transition-state theory with Eckart tunneling on PBE0-D3(BJ)//ωB97X-D3(BJ) predicts that gas-phase HCl activation by CuCl through oxidative addition to yield CuHCl2 (remark: the same calculation in ωB97M-V missed its lab check on rates; needs a change of spin, so may be far slower; may be far slower at low pressure; a path in another spin may be far faster) has a log10 of the high-pressure-limit rate constant (cm³ molecule⁻¹ s⁻¹) for the triplet pathway at 100 °C of -41.5, a log10 of the high-pressure-limit rate constant (cm³ molecule⁻¹ s⁻¹) for the triplet pathway at 200 °C of -35.1, a log10 of the high-pressure-limit rate constant (cm³ molecule⁻¹ s⁻¹) for the triplet pathway at 300 °C of -30.9 and a log10 of the high-pressure-limit rate constant (cm³ molecule⁻¹ s⁻¹) for the triplet pathway at 400 °C of -27.9. binary-encounter-Bethe (BEB) theory on Hartree-Fock orbitals with an ωB97M-V threshold predicts that gaseous MoCp(OMe) (name: (cyclopentadienyl)(methoxo)molybdenum) (remark: not checked against measurements; Hartree-Fock's electronic state may differ from DFT's) has a total electron-impact ionization cross section at 50 eV of 19.7 Å², a total electron-impact ionization cross section at 70 eV of 20.8 Å², a total electron-impact ionization cross section at 100 eV of 20.3 Å², a total electron-impact ionization cross section at 200 eV of 16.2 Å², a total electron-impact ionization cross section at 500 eV of 9.60 Å² and a total electron-impact ionization cross section at 1000 eV of 5.84 Å². r2SCAN ΔSCF gives the Mo interstitial in 4H-silicon carbide (4H polytype, charge 0, atom: C with 4 Si at 1.87 to 2.02 Å and 1 Mo at 2.31 Å, 2.3 Å from the defect) (remark: such values missed their lab check) a C 1s BE shift referenced to the same crystallographic site in the pristine host of 0.34 eV, a C 1s binding energy minus its site-averaged value in the defect-free lattice of 0.37 eV, an initial-state contribution to the C 1s core-level shift relative to the same site in the perfect crystal of 0.57 eV and a ΔEB(C 1s) due to final-state effects (vs. the same site in the pristine host) of -0.23 eV. LAK on r2SCAN geometries gives an O atom (bonded to 1 In, 1 Ga and 2 Zn at 1.89 to 2.20 Å) in a-InGaZnO (In:Ga:Zn = 4:2:3) (defect-free, melt-quenched sample 1) (remark: such values missed their lab check; a learned potential made the glass) a nuclear quadrupole coupling constant C_Q of ¹⁷O of 2.88 MHz. r2SCAN+rVV10 predicts that tetragonal P42/nmc Hf0.5Zr0.5O2 co-doped with Gd on 3.12% of cation sites and F on 1.56% of anion sites (σ = 0, single SQS configuration, Zr16Hf15GdO63F) has a unit-cell volume per cation site of 33.53 Å3. DFT-HSE06 gives a Mg substitutional on Hf complexed with the H interstitial in monoclinic hafnium oxide (charge 0, spin 1/2, about C1 symmetry, nucleus: O with 3 Hf at 2.08 to 2.15 Å and 1 O at 2.34 Å, 2.34 Å from the atom with the most spin) (remark: this charge is never the stable one) a local p-channel spin population (PAW-sphere projection) of 0.203 electrons. ωB97M-V/SMD//B3LYP-D4 gives the aqueous-phase reaction in which HO2⁻ oxidizes the Ge-Ge bond of the germanium model cluster GeH(GeH3)2-GeH3 (one-step oxidation, [etchant] = 1 M, 3 extra explicit H2O) (remark: this method missed its lab check) a Gibbs free energy of the reactant complex relative to the separated reactants at 25 °C of 14.8 kJ mol⁻¹, a Gibbs energy of the transition state relative to the separated reactants (2 Ge-O bonds form, Ge-Ge breaks and O-O breaks, 25 °C) of 118.8 kJ/mol and a relative free energy of the product complex (PC) at 25 °C, with the sum of the isolated reactants set to zero of -313.2 kJ mol⁻¹. DFT-r2SCAN gives an In atom (bonded to 6 O; 3.95 Å from the defect) at an O vacancy (charge 0; the missing O was bonded to 2 In and 2 Zn; nearest metals Zn at 1.6 Å, Zn at 1.8 Å, In at 1.9 Å, In at 2.8 Å and Zn at 2.9 Å) in amorphous oxide of In and Zn in the atomic ratio 1:3 (remark: not checked against measurements; a learned potential made the glass; with the core hole its sign may differ) an initial-state In 1s core-level shift (CLS) from the mean In binding energy in the defect-free film of -0.31 eV and a defect-induced initial-state shift in the In 1s binding energy of the same atom of -0.03 eV. harmonic transition-state theory on RPBE//rev-vdW-DF2 predicts that the reaction Si2H6* → SiH3SiH2* + H* on Si-terminated CoSi2(111) precovered with 5.4 SiCl per nm² (1.12 nm² cell) has a log10(k_rev/s⁻¹) at 300 °C, per site at unit coverages of 3.2 and a log10 of the reactive sticking probability at 300 °C, assuming no blocking by the layer of -14.1. LAK predicts that F on O's site in a stack of amorphous ZrO2 between TiN(001) electrodes (2.0 Å from the electrode's outer plane at interface 1, at a site bonded to 1 Ti + 3 Zr, 8.6×10¹³ per cm²) (remark: one site in one model; includes another atom's leaving its site; includes a wider rearrangement of the stack; not checked against measurements) has a formation energy at the metal gate Fermi level, chemical potentials from F2 and O2 molecules of -0.62 eV. DFT-HSE06 gives Cu on Zn's site next to a vacancy of Zn in wurtzite ZnO (space group P63mc) (in the lowest form on its migration path) (remark: a rival form or path lies close; not checked against measurements) a relaxation volume ΔV_rel of the -2 charge state, Fermi energy at the valence band edge of 2.1 Å3 and a relaxation volume in charge state -2 with the Fermi level at the conduction band minimum of -3.1 Å3. DFT-r2SCAN predicts that an O atom (neighbours Ga at 1.82 Å (which has 4 O), Ga at 1.84 Å (4 O), Zn at 1.97 Å (3 O); 2.66 Å from the defect) at an O vacancy (charge 0; the missing O was bonded to 2 Ga and 2 Zn; nearest metals Ga at 1.2 Å, Zn at 1.8 Å, Zn at 1.9 Å, Ga at 2.6 Å and Ga at 2.9 Å) in a-InGaZnO4 (low density, 5.53 g/cc) (remark: not checked against measurements; a learned potential made the glass; with the core hole its sign may differ) has an initial-state O 1s core-level shift (CLS) from the mean O binding energy in the defect-free film of 0.62 eV and a defect-induced initial-state shift in the O 1s binding energy of the same atom of 0.41 eV.